First-principles data

Calculations on a vacancy of Ga in InGaZnO4 [P2/m] (Ga and Zn ordered in rows, charge 0, spin 1/2, about C1 symmetry, nucleus: In with 6 O at 2.15 to 2.22 Å, 3.88 Å from the atom with the most spin) with PBEsol on HSE06 geometries (remark: the state is in doubt; the isotropic part lacks core polarization) yield an isotropic ¹¹⁵In hyperfine coupling a of -3.20 MHz and an axial ¹¹⁵In hyperfine coupling b (A∥ = a + 2b) of 0.43 MHz.